First-principles data

Sr3Sc2O5Cl2 (space group I4/mmm)
functional: DFT (r2SCAN)
high-frequency dielectric constant ε_∞ (r2SCAN): 3.65

K2P4S11 (space group P1)
functional: DFT (r2SCAN)
high-frequency dielectric constant ε_∞ (r2SCAN): 4.72

InCl (indium monochloride) (space group Fm-3m)
functional: DFT (r2SCAN)
high-frequency dielectric constant ε_∞ (r2SCAN): 5.50

Mg(SO3F)2·4H2O (space group C2/m)
functional: DFT (r2SCAN)
high-frequency dielectric constant ε_∞ (r2SCAN): 2.18

K3As (tripotassium arsenide) (space group P63/mmc)
functional: DFT (r2SCAN)
high-frequency dielectric constant ε_∞ (r2SCAN): 6.21

HgCl (dimercury dichloride) (space group I4/mmm)
functional: DFT (r2SCAN)
high-frequency dielectric constant ε_∞ (r2SCAN): 4.88

LiAlSeBr2 (space group Cc)
functional: DFT (r2SCAN)
high-frequency dielectric constant ε_∞ (r2SCAN): 3.38

cesium calcium magnesium fluoride Cs2CaMgF6 (space group Fm-3m)
functional: DFT (r2SCAN)
high-frequency dielectric constant ε_∞ (r2SCAN): 2.35

sodium mercury oxide Na2HgO2 (space group I4/mmm)
functional: DFT (r2SCAN)
high-frequency dielectric constant ε_∞ (r2SCAN): 3.45

CaSnO3 (space group Pnma)
functional: DFT (r2SCAN)
high-frequency dielectric constant ε_∞ (r2SCAN): 3.94

Cs2LiScCl6 (space group Fm-3m)
functional: DFT (r2SCAN)
high-frequency dielectric constant ε_∞ (r2SCAN): 3.03

CuPt-ordered GaAlAs2
functional: DFT (r2SCAN)
high-frequency dielectric constant ε_∞ (r2SCAN): 9.78

antifluorite magnesium methanide
functional: DFT (r2SCAN)
high-frequency dielectric constant ε_∞ (r2SCAN): 7.72

Na2GeO3 (sodium metagermanate) (space group Cmc21)
functional: DFT (r2SCAN)
high-frequency dielectric constant ε_∞ (r2SCAN): 2.57

Pb5O4S (space group P4/nmm)
functional: DFT (r2SCAN)
high-frequency dielectric constant ε_∞ (r2SCAN): 7.12

Hf3(BO3)4 (space group I432)
functional: DFT (r2SCAN)
high-frequency dielectric constant ε_∞ (r2SCAN): 3.77

MgTeO3 (space group R-3)
functional: DFT (r2SCAN)
high-frequency dielectric constant ε_∞ (r2SCAN): 3.27

K3ZnPH2 (space group Cm)
functional: DFT (r2SCAN)
high-frequency dielectric constant ε_∞ (r2SCAN): 4.20

BaLuHgF7 (space group I4mm)
functional: DFT (r2SCAN)
high-frequency dielectric constant ε_∞ (r2SCAN): 2.77

Na(HF)2F·H2O (space group Cc)
functional: DFT (r2SCAN)
high-frequency dielectric constant ε_∞ (r2SCAN): 1.78

SrTa2O6 (strontium metatantalate) (space group P63/mcm)
functional: DFT (r2SCAN)
high-frequency dielectric constant ε_∞ (r2SCAN): 3.74

PbPtCl6 (lead chloroplatinate) (space group R-3m)
functional: DFT (r2SCAN)
high-frequency dielectric constant ε_∞ (r2SCAN): 4.75

potassium platinum sulfide KPt2S3 (space group R-3m)
functional: DFT (r2SCAN)
high-frequency dielectric constant ε_∞ (r2SCAN): 7.47

PbHfO3 (lead hafnium oxide) (space group R3c)
functional: DFT (r2SCAN)
high-frequency dielectric constant ε_∞ (r2SCAN): 5.42

rubidium copper indium chloride Rb2CuInCl6 (space group Fm-3m)
functional: DFT (r2SCAN)
high-frequency dielectric constant ε_∞ (r2SCAN): 5.10

montebrasite (LiAl(PO4)(OH))
functional: DFT (r2SCAN)
high-frequency dielectric constant ε_∞ (r2SCAN): 2.64

SrP4O11 (space group P1)
functional: DFT (r2SCAN)
high-frequency dielectric constant ε_∞ (r2SCAN): 2.30

Ca4OF6 (space group P63mc)
functional: DFT (r2SCAN)
high-frequency dielectric constant ε_∞ (r2SCAN): 2.38

Li6BiH2I (space group P63/mmc)
functional: DFT (r2SCAN)
high-frequency dielectric constant ε_∞ (r2SCAN): 6.47

chalcopyrite magnesium germanium diphosphide
functional: DFT (r2SCAN)
high-frequency dielectric constant ε_∞ (r2SCAN): 8.36

CsCl-type caesium bromide (space group Pm-3m)
functional: DFT (r2SCAN)
high-frequency dielectric constant ε_∞ (r2SCAN): 2.95
measured: electronic permittivity = 2.87

delafossite AgScO2
functional: DFT (r2SCAN)
high-frequency dielectric constant ε_∞ (r2SCAN): 5.38